Calculated properties

We ran r2SCAN meta-GGA on Os$_{2}$SrO$_{6}$ [Pmma] and found that its net moment is 0.00 μB/atom.
We ran r2SCAN+rVV10 on V$_{6}$SeS$_{11}$ [Pmn2$_{1}$] and found that its density is 3.81 g/cm³, its energy above competing phases is 27 meV/atom and its cohesive energy is 4.71 eV/atom.
We ran r2SCAN meta-GGA on Li2LuAsS [P3m1] and found that its density is 5.24 g/cm³, its energy above competing phases is 78 meV/atom and its cohesive energy is 4.17 eV/atom.
We ran r2SCAN meta-GGA on CrPdRbF$_{6}$ [Imma] and found that its largest atomic moment is 2.35 μB, its magnetisation is 0.08 T and its lead of parallel spins over the best other order is -40 meV per magnetic atom.
We ran r2SCAN+rVV10 on Pb$_{2}$BeB$_{2}$O$_{6}$ [C2] and found that its energy of formation is -2.20 eV/atom.
We ran DFT (PBEsol) on Mo$_{3}$S$_{2}$Cl$_{6}$ [P3m1] and found that its energy of formation is -0.98 eV/atom.
When K$_{4}$Te$_{2}$CO$_{3}$ [P$\bar{6}$m2] is calculated with HSE06 with spin-orbit coupling, the calculated band gap is 1.83 eV.
We ran r2SCAN meta-GGA on Fe2VS4 [P-1] and found that its volume is 16.6 Å³/atom.